Computed values

With HSE, we obtain for Cu3Si2 (R-3m) a calculated band-gap energy of 0.00 eV.
Calculations on NbRu2 (I4/mmm) with GGA-PBEsol yield a direction-averaged resistivity scaling figure of merit (ρ0λ) of 8.282 10⁻¹⁶ Ω m², a resistivity–mean free path product in the basal plane of 6.755 10⁻¹⁶ Ω m², a bulk resistivity × MFP, c direction of 15.11 10⁻¹⁶ Ω m², a ν (Hill average) of 0.372, a vL (polycrystal) of 5.768 km s⁻¹ and a polycrystalline transverse sound velocity of 2.606 km s⁻¹.
Calculations on GaAl3N3As (P3m1) ((0001) plane strained biaxially by -2.4%) with PET-OMAD-S (machine-learned potential) yield an energy relative to the unstrained structure of 6.732 meV/atom and an average in-plane stress (σxx + σyy)/2 (tensile > 0) of -2.830 GPa.
With GGA-PBEsol, we obtain for MgHg2ZnTeS3 (Cm) a bulk modulus K of 56 GPa.
With PBEsol+SOC, we obtain for NbInO2 (R-3m) (in the unit cell of VInO2) an electronic density of states near the Fermi level (within about 0.2 eV) of 0.461 states/eV per atom.
Calculations on W2N (ditungsten nitride) (P6_3/mmc) with PET-MAD-S 1.6 (machine-learned potential) yield a volume of 12.1 A^3/atom.
With BLYP+U, we obtain for Lu2PdAg (P4/mmm) (on the lattice of Y2PdAg) (remark: doubtful) an average Fermi velocity of 5.068 10⁵ m/s.
With vdW-DF3-opt2, we obtain for ScIr2NiB (P4/mmm) an electronic density of states near the Fermi level (within about 0.2 eV) of 0.165 states/eV per atom.
With LDA, we obtain for Sc3TiIn4 (I4/mmm) an electronic density of states near the Fermi level (within about 0.2 eV) of 1.161 states/eV per atom, a spin polarization near EF of -7.19 % and a maximum local spin moment of 0.391 Bohr magnetons.
With GGA-PBEsol, we obtain for Nb5Ni (Cmmm) ((001) plane strained biaxially by -1%) (remark: without LO-TO splitting) a highest phonon wavenumber at q = 0 (without LO–TO splitting) of 255 cm^-1.
Calculations on NaLi2AgI4 (I-42m) (-3% [110] uniaxial strain) with r²SCAN yield an a-axis length of 6.531 angstrom, a cell length c of 13.49 angstrom, a density ρ of 3.768 g/cm^3, a mean nearest-neighbour (NN) spacing of 2.821 angstrom, a shortest bond length from Na to its first coordination sphere of 3.028 angstrom and a distance from sodium to the furthest atom in its first coordination sphere of 3.028 angstrom.
With PBEsol+SOC, we obtain for Mn2Sb (dimanganese antimonide) (P4/nmm) (remark: not the ground state) an electronic density of states near the Fermi level (within about 0.2 eV) of 0.948 states/eV per atom, a maximum local spin moment of 2.844 Bohr magnetons and a maximum absolute local orbital moment of 0.025 Bohr magnetons. Experiment gives it an ordered moment of 2.13 μB (Cu2Sb type, for Mn, M(I) site).
With optB88-vdW, we obtain for Cd4SbAsBr2 (I-4) a direction-averaged hole mass mh (harmonic mean) of 0.869 m₀.
Calculations on InAl3P3Sb (P3m1) with r²SCAN+D3(BJ) yield a volume of 23.6 A^3/atom.
Calculations on Zr3TiV2C6 (P3m1) with optPBE-vdW yield an electronic density of states near the Fermi level (within about 0.4 eV) of 0.372 states/eV per atom.
With GGA-PBEsol, we obtain for Mo2Pb3Sb (Fmm2) (in the unit cell of Mo2Sn3Sb) (remark: without LO-TO splitting) a highest phonon wavenumber at q = 0 (without LO–TO splitting) of 223 cm^-1.